Calculated properties

Compound	System	Functional	Charge on the Ti atom from Hirshfeld population analysis (HPA) [e]	Least positive Hirshfeld charge on one diethylamido ligand [e]	Most positive Hirshfeld charge on one diethylamido ligand [e]
gaseous Ti(NEt2)4	name: tetrakis(diethylamido)titanium	ωB97X-D3(BJ)	0.48	-0.13	-0.11